{"compound": "F on O's site in amorphous In-Ga-Zn oxide (In:Ga:Zn = 5:1:6)", "system": "mean over sites", "method": "HSE06 (relaxed in HSE06)", "remark": "a learned potential made the glass; not checked against measurements", "reaction energy of filling the O vacancy (negative if favourable) (from ½F2, charge 0 when empty and +1 when filled, Fermi level at the conduction band minimum) [eV]": -4.23}
{"compound": "reaction Cu(hfac)2* → Cu(CF3C(O)CC(CF3)O)(hfac)* + H* on Al-terminated θ-CuAl2(001) precovered with 21.9 Cu per nm²", "system": "1.83 nm² cell, hfac: hexafluoroacetylacetonate", "method": "r2SCAN+rVV10//rev-vdW-DF2", "remark": "the same calculation in rev-vdW-DF2 missed its lab check on clean surfaces' barriers; the surface itself rearranges; the layer rearranges into a lower form than its reference; it may split as it lands; counts from the reactant's rearranged layer; the layer is metastable", "activation barrier from the adsorbed reactant [eV]": 1.59}